Computed values

1. Co$_3$PdNi$_2$ (11$\bar{2}$0) surface (space group P3m1), 6.3 Å thick: DFT (r2SCAN) WF 4.44 eV
2. Au$_8$Cu (001) surface (space group I4/mmm), 3.9 Å thick: r²SCAN+D3(BJ) WF 5.15 eV
3. Hf$_5$TaRu$_6$ (001) surface (space group Immm), 13.6 Å thick: DFT (r2SCAN) WF 4.36 eV
4. La3Au2Si4 (space group C2/m), (001) surface, 8.3 Å film: DFT (r2SCAN) WF 3.91 eV